DFT results

With r2SCAN meta-GGA, we obtain for a neutral Se interstitial in CdZn5Se5Te (Cm) (36-atom cell, from the pure elements) an E_form of 1.90 eV.

In the lab, AlN (P63mc) shows an ionisation energy of 9.5 eV (air-exposed epitaxial film, unchanged after sputter and anneal, synchrotron ARUPS). With DFT (PBEsol), we obtain for a (0001)-oriented layered hexagonal AlN surface (10.5 Å thick layer) an ionization potential of 5.40 eV.